First-principles data

crystal; space group; system; theory; remark; result
Bi3Cu2Sb3O14; R-3m, rhombohedral; (0001) surface; r2SCAN+rVV10; -; surface formation energy 1.20 J/m2
ordered Hg0.25Zn0.75O; Pmn21, orthorhombic; -; r²SCAN; -; "modulus of rigidity 29 GPa; Young's modulus E 81 GPa"
CaMgAl3; I-4m2, tetragonal; (112) surface; r²SCAN; -; surface formation energy 0.89 J/m2
CaLaCrTiO6; Pc, monoclinic; -; harmonic phonons (r2SCAN+U, with PBEsol+U's Born charges); -; "minimum Γ-point optical phonon frequency using r2SCAN with a Hubbard U correction (imaginary modes negative) 93 cm-1; r2SCAN+U maximum zone-center phonon frequency without the nonanalytic correction 766 cm-1; minimum phonon frequency over cell-doubling q-points calculated with r2SCAN+U (negative values indicate imaginary modes) 79 cm-1; imaginary soft-mode frequency from r2SCAN with a Hubbard U correction (most negative value, 0 if none) 0 cm-1; maximum phonon frequency ω_max calculated with r²SCAN+U 766 cm-1; r²SCAN+U mean phonon frequency ⟨ω⟩ 346 cm-1"
Cu2Te2Se; P-1; -; isotropic Eliashberg theory in r2SCAN; -; superconducting Tc within the isotropic approximation to Eliashberg theory 0.1 K
RbAuS2; P4/mbm, tetragonal; -; G0W0 with the Bethe-Salpeter equation (from r2SCAN); estimated for the indirect exciton, with the direct one at 2.16 eV; calculated optical band gap (G0W0-BSE) 1.76 eV
CsN; Immm, orthorhombic; -; HSE; -; calculated minimum direct band gap 1.05 eV
Pd3AgBi; P21/m; (100) surface; r2SCAN+rVV10; -; workfunction 4.42 eV